Simulation summary

| crystal | symmetry | case | functional | remark | result |
|---|---|---|---|---|---|
| amorphous form of InGaZnO4 | - | O atom (bonded to 2 In and 1 Ga; 2.70 Å from the defect) at interstitial H (charge +1; as a hydroxyl; nearest metals Zn at 2.3 Å, Zn at 2.4 Å, Zn at 2.5 Å, In at 2.5 Å and In at 2.7 Å) | LAK on r²SCAN geometries | such values missed their lab check; a learned potential made the glass | C_Q (e²qQ/h) of ¹⁷O -4.00 MHz |
| alpha-quartz SiO2 | P3221 | Zn on Si's site, net spin 1 μB at charge -1 and 0 μB at charge -2 | HISS | such values missed their lab check | relaxation energy in charge state -1, from the equilibrium geometry of charge state -2 1.17 eV; Huang-Rhys parameter for charge state -1, from the relaxed geometry of charge state -2 32; 1D effective phonon energy ħΩ, charge -1, -1/-2 CCD 28 meV; relaxation energy in charge state -2, from the equilibrium geometry of charge state -1 1.73 eV; Huang-Rhys parameter for charge state -2, from the relaxed geometry of charge state -1 41; 1D effective phonon energy ħΩ, charge -2, -1/-2 CCD 37 meV |
| a single Ir adatom on Cu(111) under 1.5% of biaxial tension | - | - | DFT (PBEsol) | the same calculation in r2SCAN+rVV10 missed its lab check on metal adatoms; functionals disagree on its spin | energy change on adsorbing an isolated atom on the surface (negative if bound) -4.921 eV |
| RuO adsorbed on Ru(0001) precovered with 5.9 I per nm² | - | 1.02 nm² cell | rev-vdW-DF2 | this method missed its lab check on clean surfaces | formation energy referenced to solid Ru and gas-phase H2O and H2 1.47 eV; change in E_ads with respect to the pristine surface (positive = less strongly bound) 0.25 eV |
| β-Si3N4(0001) with 6.0 NH2 and 6.0 NH per nm² | - | N atom (bonded to 2 C and Al; accepting an H bond from N; one of 3 alike) of intact adsorbed Al(NMe2)3, coverage 0.67 per nm² | r²SCAN ΔSCF on r²SCAN+rVV10 geometries | its lab check passed, but had no case like this | N 1s XPS peak position on a binding-energy scale zeroed at the adsorbate-free surface's vacuum level and calibrated with one measured line 401.22 eV; ΔBE(N 1s) vs. the substrate peak 0.80 eV; initial-state contribution to the N 1s core-level shift relative to the substrate peak 0.09 eV; relaxation contribution to the N 1s chemical shift with respect to the substrate peak 0.71 eV |
| amorphous HfO2 with 6.7 OH per nm² | - | (cyclopentadienyl)tris(dimethylamido)hafnium adsorbed on a full inhibitor layer of acetic acid (bound by AcOH + OH* → C2H3O2* + H2O; 6.7 per nm²), less one molecule per cell,, 1.19 nm² cell | transition-state theory on ωB97M-V//r²SCAN+rVV10 | not checked against measurements; a better pose may have been missed; one patch of a glass that a learned potential made; with estimated vibrations | activation energy for molecular desorption from the Arrhenius equation at 250 °C 0.79 eV; log10 k_des (k_des in s⁻¹) for desorption of the intact molecule at 150 °C 9.7; log10 k_des (k_des in s⁻¹) for desorption of the intact molecule at 250 °C 11.5; log10 k_des (k_des in s⁻¹) for desorption of the intact molecule at 350 °C 12.7 |
| bare Si(100) with tilted surface dimers in a p(2×2) arrangement | - | etch step (*Si)2(*SiF)SiF → the surface without it + SiF2(g) (SiF2 leaving, with its neighbour's F; once the site has reacted with 1 F2), 1.18 nm² cell | r²SCAN+rVV10 | this method missed its lab check on barriers; for the first to leave a perfect terrace; it's only for a move to another site; other bonds change too; the saddle may be that of another motion | overall barrier including desorption (largest rise from any state to a later one) 4.77 eV |